Computed values

Within transition-state theory on RPBE//r²SCAN+rVV10, the etch step CH2F2(g) → CH2F (on 1 Si) + F (on 1 Si) (CH2F2 breaking its C-F bond) on Si(111)-(2×2) in the adatom/rest-atom reconstruction, adsorbate-free (1.54 nm² surface cell) (remark: not checked against measurements) is found to have a log10 r (r in s⁻¹ per free site) from the gas phase at 1 Torr, 25 °C of -13.8, a log10 r (r in s⁻¹ per free site) from the gas phase at 1 Torr, 250 °C of -7.1 and a log10 r (r in s⁻¹ per free site) from the gas phase at 1 Torr, 600 °C of -3.3.
Within rev-vdW-DF2//r²SCAN+rVV10, the reaction As (adatom) + P (top layer) → As (top layer) + P (adatom) (an adatom's exchange into the top layer) on clean GaP (110) (1.25 nm² surface cell) (remark: not checked against measurements) is found to have a reaction energy ΔE of 0.30 eV.
Within r2SCAN, a N-site vacancy paired with C incorporated on the N sublattice in beta-silicon nitride (P63/m, #176) (N sites with 3 Si ligands, mean bond length 1.73 Å, and 3 Si ligands, mean bond length 1.74 Å, net spin moment 0 μB when the charge is 0 and 1 μB when it is -1) is found to have a configuration coordinate displacement ΔQ for the 0/-1 transition of 4.04 amu^½ Å and a largest shift in atomic position between the relaxed 0 and -1 charge states of 0.58 Å.
A Zn atom (bonded to 4 O; 3.42 Å from the defect) at an O vacancy with one H 4.0 Å away (charge -1; as H on metal; the missing O was bonded to 2 Ga and 2 Zn; the metals nearest to the vacant site are Ga at 1.3 Å, Zn at 1.8 Å, Zn at 2.0 Å, Zn at 3.1 Å and Ga at 3.6 Å) in amorphous 1:3:6 indium-gallium-zinc oxide was studied in r2SCAN (remark: not checked against measurements; a learned potential made the glass; metals trap two of the electrons, and in HSE06 such forms are almost never as stable as charge +1; includes a lasting rearrangement of the glass; without the cell's charged background, about 0.2 eV higher per unit of positive charge; with the core hole its sign may differ), where its initial-state chemical shift of the Zn 1s binding energy from its mean in the defect-free film equals -0.12 eV and its Zn 1s BE shift (initial state only, same atom, defective minus pristine) equals -0.04 eV.
the reaction CCHCHCHCC* → CCHCHCHC* + C* on Si-terminated TiSi(210) (axes b < c < a) was studied in rev-vdW-DF2 (remark: not checked against measurements; the surface itself rearranges), where its energy of reaction with all species adsorbed separately equals 0.68 eV.
S bound to the Si vacancy in cobalt monosilicide (P213, #198) was studied in r2SCAN (remark: not checked against measurements; the small cell strains the interstitial, raising its energy), where its base-10 logarithm of the number of vacancies per host atom needed to bind half of the sulfur atoms at 100 °C equals -100.9, its base-10 logarithm of the number of vacancies per host atom needed to bind half of the sulfur atoms at 400 °C equals -56.0 and its base-10 logarithm of the number of vacancies per host atom needed to bind half of the sulfur atoms at 800 °C equals -35.2.
Within rev-vdW-DF2, the splitting of adsorbed SiBr4 into adsorbed SiBr3 and one bromine adatom on Si-terminated Mo3Si(110) with silicon predeposited at an areal density of 11.8 atoms/nm² (surface cell area 1.35 nm²) (remark: this method missed its lab check on clean surfaces' barriers; the saddle is mainly another motion than the bond's breaking; it binds differently on the clean surface; the clean surface's value is doubtful) is found to have a transition-state destabilization relative to the clean surface, both energies referenced to the gas (positive = less stable) of 0.37 eV.
The band of the C-H stretch of CH3 bonded to C (mixed with the C-H stretch of CH2 bonded to C and two Rh; the higher in wavenumber of 2 such; one mode per cell) at the reacting site before the step Et* + H* → C2H6 (earlier: C2H6 dissociates at a bond to H) on clean Rh(111) (cell area 1.0 nm²) was studied in r²SCAN+rVV10, where its average bond length for the stretching mode equals 1.097 Å, its Cartesian interatomic force constant along the bond equals 28.9 eV/Å² and its participation of the named motion in the band equals 73 %.
the cleavage of the Al–N bond by aqueous OH⁻ in the Al(OH)2(H2O)-NH2 cluster model of AlN (3 additional explicit water molecules, 1 M etchant, hydrolysis) was studied in LC-ωPBE-D3(BJ)/SMD//B3LYP-D4 (remark: this method missed its lab check; includes the metal's uptake of water; the metal may hold too few waters), where its G(reactant complex) − G(separated reactants) at 25 °C equals -8.4 kJ mol⁻¹, its free energy change from the separate reactants to the Al-N bond-breaking transition state at 25 °C equals -2.3 kJ mol⁻¹ and its Gibbs free energy of the product complex relative to the separated reactants at 25 °C equals -18.6 kJ mol⁻¹.
Within r2SCAN, Zn on Hf's site near the interface of amorphous HfO2 on amorphous In3GaZn2O8 (2.0 Å into the amorphous HfO2 from interface 1, at a site bonded to 8 O) (remark: one site in one model; one charge is only metastable; includes a wider rearrangement of the stack; involves a charge at which the stack's own anions bond to each other; the same calculation in HSE06 missed its lab check) is found to have an ε(+1/0) − E_VBM, a-In3GaZn2O8 of -0.09 eV.
the reaction Al(C2H5)(Cp)* → Al(C2H5)* + (Cp)* on Al/Ru-terminated RuAl(110) was studied in r²SCAN+rVV10//rev-vdW-DF2 (remark: the same calculation in rev-vdW-DF2 missed its lab check; an adsorbate's ring lies on the surface, and has nearly left its metal; the slab's lower magnetic state isn't used), where its ETS − EIS, with the adsorbed reactant as initial state equals 0.16 eV.
Within a collision-limit estimate on r²SCAN-D4//PBE0-D3(BJ), the gas-phase reaction [Sr(NEt2)2]2 → 2 Sr(NEt2)2 (remark: not checked against measurements) is found to have a log10 k∞ (s⁻¹), upper bound, 200 °C of -2.4, a log10 k∞ (s⁻¹), upper bound, 300 °C of 1.8 and a log10 k∞ (s⁻¹), upper bound, 400 °C of 4.6.
Within HSE06, an N dangling bond (backed by three Ga) with added F near the interface of HfO2 on GaN(0001) (1.2 Å into the GaN from interface 2, the N face, (000-1), of GaN against HfO2) (remark: one site in one model; the passivant doesn't stay bonded at the defect; the defect moves or rebonds away from this site; its depth differs with its charge) is found to have a net spin magnetic moment in charge state -2 of 0.00 Bohr magnetons, a F–Hf bond length, the shortest bond of the F atom, in charge state -2 of 2.121 Å and an intrinsic atomic orbital charge, F atom, q = -2 of -0.46 e.
Within harmonic transition-state theory on optB88-vdW//rev-vdW-DF2, the reaction Ru(cyclo[C(C(CH3)2)CHCHC(CH3)CHCH])(chd)* → Ru(chd)* + cyclo[C(C(CH3)2)CHCHC(CH3)CHCH]* on Ru(10-11) (chd: 1,3-cyclohexadiene) (remark: the same calculation in rev-vdW-DF2 missed its lab check on barriers; an adsorbate's ring lies on the surface, and has nearly left its metal; the saddle has no imaginary mode on a rigid slab; the barrier may be too low, as DFT didn't follow the whole path) is found to have a 200 °C forward rate constant, log10(k/s⁻¹) of 6.4, a 300 °C forward rate constant, log10(k/s⁻¹) of 7.5, a 400 °C forward rate constant, log10(k/s⁻¹) of 8.3 and a log10 of the site-normalized backward rate constant in s⁻¹ at unit coverages, 300 °C of 3.0.
Within HSE06, W on Hf's site next to a vacancy of Hf in HfZrO4 (Pc) (polar orthorhombic phase, Hf and Zr in alternate (001) planes, charge -3, spin 1/2, about C1 symmetry, nucleus: O with 1 W at 1.82 Å and 1 Zr at 2.13 Å, 1.82 Å from the atom with the most spin) is found to have an oxygen-17 hyperfine interaction tensor eigenvalue closest to zero of 8.26 MHz, a ¹⁷O A-tensor eigenvalue of intermediate magnitude of 16.2 MHz, a ¹⁷O A-tensor eigenvalue of largest magnitude of -26.9 MHz and a core-polarization contribution to the ¹⁷O isotropic hyperfine coupling constant of 6.06 MHz.
A Zn atom (bonded to 5 O; 2.78 Å from the defect) at interstitial H (charge +1; as a hydroxyl; nearest metals Zn at 2.4 Å, Zn at 2.5 Å, Zn at 2.5 Å, Zn at 2.6 Å and Zn at 2.8 Å) in gallium zinc oxide (amorphous, 1 Ga per 5 Zn) was studied in r2SCAN (remark: such values missed their lab check; a learned potential made the glass; includes a lasting rearrangement of the glass), where its QCC C_Q for Zn-67 equals 24.8 MHz and its quadrupole asymmetry parameter η equals 0.61.
Mg on Al's site next to a vacancy of Al in rhombohedral LaAlO3 (R-3c) (in its lowest form at each charge) was studied in DD-r²SCAN (remark: the pair may not be bound; not checked against measurements), where its (2−/4−) level relative to the valence band maximum equals 1.89 eV.
Within ωB97M-V//ωB97X-D3(BJ), gaseous TaCl2(OH) (name: dichloro(hydroxo)tantalum) is found to have a tantalum 5d content of the orbital containing the added electron in the rearranged negative ion of 80 %, a chlorine 3p content of the orbital containing the added electron in the rearranged negative ion of 9 %, a tantalum 6s content of the orbital containing the added electron in the rearranged negative ion of 6 %, an excess-electron orbital weight outside the occupied shells of the isolated atoms (rearranged anion) of 5 % and an excess-electron orbital RMS radius, rearranged anion of 1.6 Å.
Within rev-vdW-DF2, one adsorbed O atom on the bare (110) surface of InP (remark: not checked against measurements) is found to have a ΔE_ads from the free atom (negative = exothermic) of -4.888 eV.
Within PBE0-D3(BJ) on r²SCAN+rVV10 geometries, the reaction Zn-O + CH3OH → Zn-OCH3 + H-O of one molecule with one Zn-O bond in InGaZnO4 in the amorphous state (for cleavage of one typical 1.99 Å bond between the Zn under attack (bound to 5 O) and the departing O (bound to 3 Zn and 1 Ga, at 101°, 105° and 132° to that bond)) (remark: the same calculation in r2SCAN+rVV10 missed its lab check on reaction energies; a learned potential made the glass; other bonds change too; the search is unsure in glasses with a metal) is found to have an energy of the product minus that of the free molecule plus the empty glass of 2.79 eV.
One CO2 molecule in GeS2 in the amorphous state was studied in transition-state theory on rev-vdW-DF2 on r²SCAN+rVV10 geometries (remark: not checked against measurements; a learned potential made the glass; may hold only below about 10^5 Pa; uncertain by an order of magnitude or more; a real film may be far more permeable; in some cells the barrier is only a lower bound for its path), where its log10 permeability in mol/(m s Pa) at 25 °C (dilute-gas limit, median of 5 cells) equals -22.6.
An O-site vacancy paired with C incorporated on the O sublattice in hafnia (Pca21, #29) (charge +3, spin 1/2, on the O site with 3 Hf at a mean 2.10 Å and the O site with 4 Hf at a mean 2.18 Å, about C1 symmetry, nucleus: Hf with 6 O at 2.02 to 2.18 Å, 2.99 Å from the atom with the most spin) was studied in PBEsol on HSE06 geometries (remark: the electron may be partly the host's own), where its Voronoi spin population of the atom equals 0.034 electrons.
A Cl atom (bonded to Si of the surface) of reacted SiCl4 (split into Cl3Si (on Ge) and Cl (on Si)) on bare Si0.5Ge0.5(100) in the p(2×2) buckled-dimer reconstruction (surface coverage 0.82 nm⁻²) was studied in r²SCAN+rVV10 (remark: one random arrangement of the alloy; other products may be lower), where its adsorbate–substrate bond distance d(Cl–Si) equals 2.08 Å and its height relative to the topmost heavy atom of the surface before adsorption equals 1.5 Å.
Within r2SCAN, a Ga atom (with a share of the trapped electrons; neighbours O at 1.86, 1.88 and 1.95 Å; nearest metal Ga at 2.60 Å; 1.54 Å from the defect) at an O vacancy (charge 0; the missing O was bonded to 1 In and 2 Ga; nearest metals Ga at 1.5 Å, Ga at 1.7 Å, In at 2.7 Å, Ga at 3.3 Å and Zn at 3.6 Å) in amorphous In-Ga-Zn oxide (In:Ga:Zn = 3:2:1) (remark: a learned potential made the glass) is found to have an additional s electron count in the atom's sphere compared with its defect-free value of 0.09.